{"formula": "trigonal Na2HfF6 (sodium hexafluorohafnate)", "sg": "P-31m, no. 162", "xc": "DFT-r2SCAN", "density [g/cm³]": 4.557, "mean distance to the nearest neighbour [Å]": 2.069, "lattice constant a [Å]": 5.447, "lattice constant c [Å]": 4.799, "mean distance from the Hf site to its 6 nearest neighbours [Å]": 2.009}
{"formula": "orthorhombic Au4ScHfMg2Sr2", "sg": "C222, no. 21", "xc": "DFT-r2SCAN", "volume [Å³ per atom]": 24.3}
{"formula": "CsNaPtH2", "sg": "R3m", "xc": "SevenNet-l3i5 (machine-learned potential)", "remark": "doubtful: it relaxed to a cell whose proportions differ from the given one's by over 8%", "volume [Å³ per atom]": 27.8}
{"formula": "trigonal PbBa2S3", "sg": "P-3m1, no. 164", "xc": "PET-MAD-S 1.6 (machine-learned potential)", "energy of formation [eV per atom]": -1.87}
{"formula": "Hf3ZrBi2P2", "sg": "P3m1", "xc": "DFT (LDA)", "energy of formation [eV per atom]": -0.96}
{"formula": "orthorhombic Hg2LaMg2", "sg": "Fmmm, no. 69", "xc": "PET-OMat-S (machine-learned potential)", "highest zone-centre vibration of the computed cell [cm⁻¹]": 261.5}
{"formula": "cubic InEr3C", "sg": "Pm-3m, no. 221", "case": "on the lattice of Er3InO", "xc": "HISS", "theoretical band gap [eV]": 0.00}
{"formula": "rhombohedral Zr2ZnN", "sg": "R3m, no. 160", "xc": "DFT-r2SCAN", "volume [Å³ per atom]": 16.3}
{"formula": "MgCdZnS3", "sg": "R3m", "case": "+1% uniaxial strain along [11-20]", "xc": "DFT-r2SCAN", "lowest optical phonon at the zone centre (negative if imaginary) [cm⁻¹]": 44.88, "mean electronic relative permittivity": 4.816, "long-wavelength refractive index (mean over directions)": 2.195}
{"formula": "monoclinic ordered HgGa0.5Al0.5", "sg": "C2/m, no. 12", "xc": "DFT-PBEsol", "elastic Debye temperature [K]": 154.9}
{"formula": "HfGeO4", "sg": "I41/amd", "xc": "r2SCAN+D3(BJ)", "mean electron mass [electron masses]": 0.47}
{"formula": "MnGeN2", "sg": "P63/mmc", "xc": "PBEsol+DMFT", "largest lasting moment of a d shell in the paramagnet [μB]": 2.690, "largest instantaneous moment of a d shell [μB]": 2.998}